Computed values

Q: What does HSE give for monoclinic Pb3Sn2S3TeSe in Cm (remark: doubtful: it includes the strain energy of another functional's geometry)?
A: The energy of mixing from Pb3Sn2S3Se2 and Pb3Sn2S3Te2 in the R3m structure is 5.254 meV/atom.